First-principles data

[DFT-LDA] tetragonal Ir2Zn2B (iridium zinc boride) [No. 127]: density of states within about 0.2 eV of the Fermi energy = 0.384 states/eV per atom
[DFT (PBEsol)] intermetallic Nb3MoRu2, (010)-oriented slab, about 13 Å thick ({110} on the underlying cubic axes), with Ni for the outermost Ru: density of states within about 0.2 eV of the Fermi energy = 0.926 states/eV per atom
[hybrid DFT (HSE06)] tetragonal intermetallic SrCa5Mg4 [No. 123]: density of states within about 0.2 eV of the Fermi energy = 0.788 states/eV per atom
[DFT (r2SCAN)] Mg8ScPt6 [R-3], (0001) surface, 10.8 Å film: density of states within about 0.2 eV of the Fermi energy = 0.438 states/eV per atom
[hybrid DFT (HSE06)] rhombohedral intermetallic Y4RuIr2 [No. 166], (10-11) face, 8.1 Å film: density of states within about 0.2 eV of the Fermi energy = 0.490 states/eV per atom
[PBEsol+D3(BJ)] intermetallic BaIn3Bi, (100)-oriented slab, about 7 Å thick, with Pb for the outermost In (remark: doubtful): density of states within about 0.2 eV of the Fermi energy = 0.532 states/eV per atom
[DFT (PBEsol)] monoclinic intermetallic Zr3Zn4In2 [No. 12], (001) face, 14.7 Å film: density of states within about 0.2 eV of the Fermi energy = 0.471 states/eV per atom
[v2-sregTM] Sc4ZrRu5 [P4/mmm]: density of states within about 0.2 eV of the Fermi energy = 0.701 states/eV per atom
[vdW-DF] Mn2FeAl3 [P4/mmm], (110) surface, 6.0 Å film: density of states within about 0.2 eV of the Fermi energy = 0.969 states/eV per atom, spin polarisation in the vicinity of the Fermi level = -42.68 %, largest single-site spin moment (m_max) = 2.840 μ_B
[DFT-LDA] Mo2C [Pnnm], (110) surface, 10.4 Å film: density of states within about 0.2 eV of the Fermi energy = 0.662 states/eV per atom
[v2-sregTM] monoclinic ZrNbSe4 (zirconium niobium selenide) [No. 10], free-standing 2D crystal, 1 layer: density of states within about 0.2 eV of the Fermi energy = 0.454 states/eV per atom
[BEEF-vdW] orthorhombic intermetallic CaPtGa2 [No. 63], (001) face, 3.5 Å film: density of states within about 0.2 eV of the Fermi energy = 0.851 states/eV per atom
[DFT (PBEsol)] intermetallic La2Ir, (10-10)-oriented slab, about 11 Å thick, with Lu for the outermost La: density of states within about 0.2 eV of the Fermi energy = 0.722 states/eV per atom
[DFT (PBEsol)] tetragonal Cu3InSe4 (copper indium selenide) [No. 121], (100) face, 8.4 Å film: density of states within about 0.2 eV of the Fermi energy = 0.588 states/eV per atom
[DFT (PBEsol)] intermetallic CaMgPd, (100)-oriented slab, about 14 Å thick, with In for the outermost Mg (remark: doubtful): density of states within about 0.2 eV of the Fermi energy = 0.414 states/eV per atom
[r2SCAN+rVV10+SOC] Ru5PdGa6 [Immm], (001) surface, 6.4 Å film (remark: doubtful): density of states within about 0.2 eV of the Fermi energy = 0.943 states/eV per atom
[DFT (r2SCAN)] cubic intermetallic Ti2FeIr [No. 225]: density of states within about 0.2 eV of the Fermi energy = 0.451 states/eV per atom, mean Fermi speed = 3.885 10⁵ m/s, spin polarisation in the vicinity of the Fermi level = 51.79 %, largest single-site spin moment (m_max) = 1.957 μ_B
[hybrid DFT (HSE06)] tetragonal intermetallic Ta3Pt4 [No. 139], (110) face, 4.7 Å film (remark: doubtful): density of states within about 0.2 eV of the Fermi energy = 0.473 states/eV per atom
[hybrid DFT (HSE06)] Sr3BiS4 [I4/mmm]: density of states within about 0.2 eV of the Fermi energy = 0.111 states/eV per atom
[DFT (PBEsol)] cubic intermetallic TiW2Mn [No. 216]: density of states within about 0.2 eV of the Fermi energy = 0.604 states/eV per atom, mean Fermi speed = 4.668 10⁵ m/s, Voigt–Reuss–Hill shear modulus = 107.6 GPa, Hill Young's modulus EH = 283.2 GPa, c11 = 438.5 GPa, c12 = 166.8 GPa
[DFT (PBEsol)] hexagonal intermetallic SrPtIn [No. 189], (10-10) face, 13.1 Å film (remark: doubtful): density of states within about 0.2 eV of the Fermi energy = 0.546 states/eV per atom
[DFT (PBEsol)] cubic intermetallic RhSn2 [No. 225]: density of states within about 0.2 eV of the Fermi energy = 0.396 states/eV per atom, mean Fermi speed = 8.149 10⁵ m/s, Voigt–Reuss–Hill shear modulus = 34.04 GPa, Hill Young's modulus EH = 92.94 GPa, c11 = 164.8 GPa, c12 = 89.95 GPa
[hybrid DFT (HSE06)] orthorhombic intermetallic Ru3Ga2Al [No. 65]: density of states within about 0.2 eV of the Fermi energy = 0.678 states/eV per atom
[HSE12s] Sr3InAlSi2 [Imm2], (010) surface, 9.5 Å film: density of states within about 0.2 eV of the Fermi energy = 0.431 states/eV per atom
[HISS+SOC] tetragonal Nb4N5 (niobium nitride) [No. 87], (100) face, 10.2 Å film: density of states within about 0.2 eV of the Fermi energy = 0.213 states/eV per atom
[DFT (r2SCAN)] CaLa4Te5 [I4/mmm], (001) surface, 16.0 Å film: density of states within about 0.2 eV of the Fermi energy = 0.464 states/eV per atom
[DFT (PBEsol)] cubic intermetallic YbPt3 [No. 221], (111) face, 7.0 Å film (remark: doubtful): density of states within about 0.2 eV of the Fermi energy = 4.360 states/eV per atom
[DFT (r2SCAN)] monoclinic Y3Cu4Si2 (yttrium copper silicide) [No. 12]: density of states within about 0.2 eV of the Fermi energy = 0.382 states/eV per atom
[BEEF-vdW] orthorhombic intermetallic Ni5Sn [No. 65], (100) face, 3.7 Å film: density of states within about 0.2 eV of the Fermi energy = 1.448 states/eV per atom, spin polarisation in the vicinity of the Fermi level = -58.13 %, largest single-site spin moment (m_max) = 0.518 μ_B
[HSE03+SOC] Sc3SiN, (100)-oriented slab, about 9 Å thick (on the ordered crystal's own axes), with Ga for the outermost Sc: density of states within about 0.2 eV of the Fermi energy = 0.440 states/eV per atom
[PBEsol+SOC] Zr2TiCu [P4/mmm]: density of states within about 0.2 eV of the Fermi energy = 0.811 states/eV per atom, mean Fermi speed = 2.755 10⁵ m/s
[vdW-DF] La2YNi [P4mm]: density of states within about 0.2 eV of the Fermi energy = 1.339 states/eV per atom, mean Fermi speed = 2.977 10⁵ m/s